{"formula": "gas-phase reaction [Ti(CF3)4]2 → 2 Ti(CF3)4", "xc": "a collision-limit estimate on ωB97M-V//PBE0-D3(BJ)", "remark": "not checked against measurements; the functionals disagree widely; a species has a lower, rearranged form", "log10 of an upper bound on the high-pressure rate constant in s⁻¹ (200 °C)": 0.3, "log10 of an upper bound on the high-pressure rate constant in s⁻¹ (300 °C)": 4.0, "log10 of an upper bound on the high-pressure rate constant in s⁻¹ (400 °C)": 6.5}
{"formula": "a 2-atom Ir cluster on Ge(100)-(2×1), with one H on each dimer atom", "case": "lowest form found, including any reaction with the surface", "xc": "DFT-PBEsol", "remark": "the same calculation in r2SCAN+rVV10 missed its lab check; it reacts with the surface, and a lower structure may well be missing", "binding energy per atom against isolated adatoms (positive if bound) [eV]": 0.58, "energy per atom relative to the bulk metal [eV]": 1.14}
{"formula": "amorphous phase of In-Ga-Zn-O with 3:2:1 cation stoichiometry", "case": "O atom (bonded to 3 In and 1 Ga; 2.75 Å from the defect) at interstitial H (charge -1; as H on metal; nearest metals Ga at 1.6 Å, Ga at 2.9 Å, In at 3.0 Å, Zn at 3.5 Å and Ga at 3.5 Å)", "xc": "DFT-r2SCAN", "remark": "such values missed their lab check; a learned potential made the glass; usually not the lowest form at this charge", "quadrupole coupling C_Q of ¹⁷O [MHz]": -2.03, "field-gradient asymmetry η": 0.71}
{"formula": "bilayer of BiTeCl (Te-Bi-Cl from the bottom) in AbC CaB stacking", "case": "stacking notation starts at the bottom, capitals mark anions", "xc": "rev-vdW-DF2", "remark": "not checked against measurements", "electrostatic potential step (vacuum above minus below) [mV]": -2003.0}
{"formula": "rutile SnO₂", "sg": "P4₂/mnm", "case": "Cd atom occupying a Sn lattice site, most stable configuration of each charge state", "xc": "DFT-r2SCAN", "remark": "not checked against measurements", "relaxation volume (charge -1, Fermi level at the valence band top) [Å³]": 7.1, "relaxation volume (charge -1, Fermi level at the conduction band bottom) [Å³]": -1.5}
{"formula": "Rh", "sg": "Fm-3m", "case": "free-standing 1.21 nm thick (110) film, 9 atomic layers, with 9.8 H atoms/nm² adsorbed in an ordered layer on the top face", "xc": "PBEsol on rescaled r²SCAN geometries", "remark": "functionals differ widely on its moments", "largest atomic magnetic moment [μB]": 0.00}
{"formula": "hydroxylated monoclinic HfO2(-111), with 2.3 terminal OH and 2.3 bridging OH per nm²", "case": "band of the bend of OH bonded to Ga and Hf (the lower in wavenumber of 2 such; one mode per cell) at the reacting site after the step O-H* + GaEt3 → O-GaEt2* + C2H6, 1.3 nm² cell", "xc": "r²SCAN+rVV10", "remark": "such values missed their lab check in r2SCAN+rVV10; the product may have lower forms", "harmonic wavenumber [cm-1]": 595, "harmonic wavenumber with D in place of H [cm-1]": 438}
{"formula": "amorphous phase of In-Ga-Zn-O with 2:3:1 cation stoichiometry", "case": "O atom (bonded to 4 In; 2.98 Å from the defect) at an O vacancy (charge +2; the missing O was bonded to 1 In and 2 Ga; nearest metals Ga at 2.0 Å, In at 2.0 Å, Ga at 3.0 Å, Ga at 3.1 Å and Ga at 3.5 Å)", "xc": "LAK on r²SCAN geometries", "remark": "such values missed their lab check; a learned potential made the glass; the sign means little, as η is near 1", "quadrupole coupling C_Q of ¹⁷O [MHz]": 2.72}
{"formula": "sandwich of non-crystalline ZrO₂ between TiN(001) slabs (oxygen content raised by 5.2 atoms per nm²)", "case": "added O atom (bonded to 5 Ti at 2.10 to 2.22 Å; 2.3 Å into the electrode from the electrode's outer plane) at interstitial O (2.3 Å into the electrode from the electrode's outer plane) in a stack", "xc": "LAK ΔSCF on r²SCAN geometries", "remark": "atoms' shifts narrowly missed their lab check; one small model of the interface; includes a wider rearrangement of the stack; atoms move off their sites", "core-level O 1s binding energy (from the Fermi level, calibrated to one measured line) [eV]": 530.95}
{"formula": "elementary step CH₃CH₂I* → C₂H₅* + I* on Cl-covered Mo(110) with 8.9 preadsorbed Cl atoms per nm²", "case": "supercell area of 1.12 nm²", "xc": "rev-vdW-DF2", "remark": "not checked against measurements; the layer rearranges into a higher form than its reference, and a lower one may exist", "reaction energy (each species adsorbed separately) [eV]": 0.44}
{"formula": "Ir(CH₂CHCH₂)₃* → Ir(CH₂CHCH₂)₂* + CH₂CHCH₂* on Ir(111) precovered with 7.4 O atoms/nm²", "case": "supercell area of 1.61 nm²", "xc": "harmonic transition-state theory on RPBE//rev-vdW-DF2", "remark": "may be too fast, as any rise to the separated fragments isn't counted; the reactant is unbound in this method, so this means little", "log10 of the forward rate constant in s⁻¹ (200 °C)": 5.8, "log10 of the forward rate constant in s⁻¹ (300 °C)": 7.0, "log10 of the forward rate constant in s⁻¹ (400 °C)": 7.7}
{"formula": "amorphous Ga-Zn oxide (Ga:Zn = 1:5)", "case": "O atom (neighbours Zn at 1.92 Å (which has 4 O), Zn at 1.97 Å (4 O), Zn at 1.98 Å (5 O), Zn at 2.25 Å (5 O)), defect-free, quenched sample 7, rearranged to a lower form, 1 eV broadening, energy scale calibrated to ZnO's measured peak", "xc": "LAK with a full core hole on r²SCAN geometries", "remark": "such values missed their lab check; a learned potential made the glass", "onset of the O K-edge absorption (where the cross-section reaches 0.25 Mb) [eV]": 531.72, "centroid of the O K-edge absorption (over 528 to 548 eV) [eV]": 538.71, "peak energy of the O K-edge absorption (1st of 2 peaks) [eV]": 534.2, "peak energy of the O K-edge absorption (2nd of 2 peaks) [eV]": 542.2}
{"formula": "amorphous phase of In-Ga-Zn-O with 1:1:2 cation stoichiometry", "case": "O atom (bonded to 1 In and 2 Zn; to 2 In and 2 Zn without the defect; 2.14 Å from the defect) at an O vacancy (charge 0; the missing O was bonded to 1 In and 2 Zn; nearest metals Zn at 1.9 Å, Zn at 2.0 Å, Ga at 2.7 Å, In at 2.7 Å and Zn at 3.5 Å)", "xc": "DFT-r2SCAN", "remark": "such values missed their lab check; a learned potential made the glass", "quadrupole coupling C_Q of ¹⁷O [MHz]": -2.81, "field-gradient asymmetry η": 0.47}
{"formula": "zinc-blende SiGe", "sg": "F4̄3m", "case": "Si vacancy adjacent to H at an interstitial site, ordered alloy, total magnetic moment 2 μB for q = -1 and 1 μB for q = -2", "xc": "DFT-HSE06", "remark": "the spin is unsure; such values missed their lab check", "relaxation energy (charge -1, from the geometry of charge -2) [eV]": 0.16, "Huang Rhys factor (charge -1, from the geometry of charge -2)": 12, "effective phonon energy (charge -1, along the -1/-2 configuration coordinate) [meV]": 14, "relaxation energy (charge -2, from the geometry of charge -1) [eV]": 0.15, "Huang Rhys factor (charge -2, from the geometry of charge -1)": 11, "effective phonon energy (charge -2, along the -1/-2 configuration coordinate) [meV]": 14}
{"formula": "near-interface N dangling bond back-bonded to three Ga atoms in Al₂SiO₅/GaN(0001)", "case": "1.1 Å into the GaN from interface 2, the N face, (000-1), of GaN against Al2SiO5, total charge 0, reaction: N-H + H′2 → N-H′ + HH′", "xc": "HSE06 + transition-state theory with a kT/h prefactor", "remark": "one path at one site in one model; not checked against measurements", "log10 of the zero-point-corrected forward rate per second (at 125 °C)": -5.6, "log10 of the zero-point-corrected forward rate per second (at 400 °C)": 2.2, "log10 of the zero-point-corrected reverse rate per second (at 125 °C)": -5.6, "log10 of the zero-point-corrected reverse rate per second (at 400 °C)": 2.2}
{"formula": "clean Si(111) (2×2) surface with adatoms and rest atoms", "case": "etch step PF3(g) → F (on 1 Si) + PF2 (on 1 Si), with the surface's Si-Si and Si-Si parted, and Si-Si formed (PF3 breaking its P-F bond), 1.54 nm² supercell", "xc": "transition-state theory on r²SCAN+rVV10", "remark": "not checked against measurements; a lower path may exist", "log10 of the rate of crossing the barrier in s⁻¹ (from the gas at 1 Torr, per free site, 25 °C)": -9.1, "log10 of the rate of crossing the barrier in s⁻¹ (from the gas at 1 Torr, per free site, 250 °C)": -4.5, "log10 of the rate of crossing the barrier in s⁻¹ (from the gas at 1 Torr, per free site, 600 °C)": -1.8, "log10 of the rate constant of crossing the barrier in s⁻¹ (from the adsorbed state, 25 °C)": -3.7, "log10 of the rate constant of crossing the barrier in s⁻¹ (from the adsorbed state, 250 °C)": 3.0, "log10 of the rate constant of crossing the barrier in s⁻¹ (from the adsorbed state, 600 °C)": 6.6}